Calculated properties

crystal & symmetry & method & volume [Å³ per atom] \\
\hline
MgNdPtGe2 & I-4m2 & hybrid DFT (HSE06) & 19.3 \\